First-principles data

When AlGaTeSe (P3m1) is calculated with PET-OMat-S+D3(BJ) (machine-learned potential), the compression modulus is 28 GPa.

When InGaSeTe (R3m, rhombohedral) is calculated with PET-MAD-S 1.6+D3(BJ) (machine-learned potential), the compression modulus is 27 GPa.

We ran PET-OMat-S (machine-learned potential) on Sc₃Al₂N₅ (Immm, orthorhombic) and found that its compression modulus is 206 GPa.

We ran SevenNet-0 (machine-learned potential) on Ti₆CN₅ (C2/m, monoclinic) and found that its compression modulus is 281 GPa.

We ran rigid-ion Morse (force field) on MnZrO₃ (R3c, rhombohedral) (remark: not the ground state) and found that its compression modulus is 177 GPa.

When Sc₂InAlN₄ (Cm, monoclinic) is calculated with DFT-PBE, the compression modulus is 193 GPa.

When zinc metasilicate (C2/m, monoclinic) is calculated with DFT-PBEsol, the compression modulus is 180 GPa. Experiment gives ZnSiO3 (ilmenite) a bulk modulus of 216 GPa (K' assumed 4, static compression XRD).

When PtIrPd2Ge2Si2 (Pm) is calculated with MACE-MPA-0 (machine-learned potential), the compression modulus is 151 GPa.